First-principles data

crystal; symmetry; method; a-axis lattice constant [Å]; theoretical density [g/cm3]; average nearest-neighbor distance ⟨dNN⟩ [Å]
calcium aluminum fluoride CaAlF6; #225; r2SCAN meta-GGA; 8.079; 2.281; 1.848